Computed values

Crystal  Space group  Functional  Mass per unit volume [g/cm3]  Energy relative to competing phases [meV per atom]  Cohesive energy [eV per atom]  DOS at E<sub>F</sub> [per eV per atom]
tetragonal Ge1 Ni5 Ti1  I4mm  DFT (r2SCAN)  8.62  36  4.90  0.42